ωB97M-V/SMD//B3LYP-D4 run on gallium silicate model compound SiF3-OGa(OH)2(H2O) undergoing Si–O rupture through acidic hydrolysis with H3O⁺ in aqueous medium, 3 extra explicit H2O, [etchant] = 1 M, associative pathway (remark: this method missed its lab check; includes the metal's uptake of water; the metal may hold too few waters; forms with a further bridge, which can be much lower, were left out) finished: electronic energy of the third intermediate (an adduct) with respect to the isolated reactants = -97.4 kJ/mol, electronic energy of the fourth transition state relative to the separated reactants (Si-O breaks and H transfer) = -53.5 kJ/mol, electronic energy of the post-reaction complex with respect to the separated reactants = -107.0 kJ/mol
ωB97M-V/C-PCM//B3LYP-D4 run on the aqueous cleavage of the Hf-N bond of Hf(OH)3-NHHf(OH)3 (a cluster model of the oxidised surface of a nitride of Hf) by acid hydrolysis with H3O⁺, 3 further explicit waters, etchant at 1 mol/L, hydrolysis (remark: this method missed its lab check; the change with temperature is unreliable; the vibrations don't confirm a saddle; the metal has fewer neighbors than in many solids, so may react far more easily than its film; the metal may hold too few waters; ωB97M-V's barriers on metals are below measured ones; forms with a further bridge, which can be much lower, were left out) finished: decadic logarithm of the Eyring–Polanyi rate per bond in s⁻¹ at 80 °C with etchant at 1 mol dm⁻³ = 2.6, decadic logarithm of the Eyring–Polanyi rate per bond in s⁻¹ at 160 °C with etchant at 1 mol dm⁻³ = 4.6
RPBE//r2SCAN+rVV10 run on clean germanium (001) surface with a 2×1 reconstruction, reaction Sb(CH3)3(g) → Sb(CH3)2* + CH3* (dissociative adsorption; the two halves go to facing atoms of two dimer rows) at whichever two nearby dimer atoms give the lowest path (bare Ge and bare Ge), lateral cell area of 2.56 nm² (remark: not checked against measurements) finished: adsorption energy of the reactant before it reacts (negative values mean binding) = -0.46 eV, E(product) − E(separated reactants) = -0.70 eV, energy change from the separated reactants to the product, at the best site located = -1.08 eV
GGA-PBEsol run on cluster of 5 Mn atoms on Ru(0001) precovered with 0.25 ML of O at hcp sites in a (2×2) pattern, prior to any reaction with the substrate (remark: the same calculation in r2SCAN+rVV10 missed its lab check; a larger cell may hold a lower, longer shape; rests on an intact structure that is metastable against reacting with the surface) finished: energy difference between heaped or upright and flat-lying structures (former minus latter) = 0.61 eV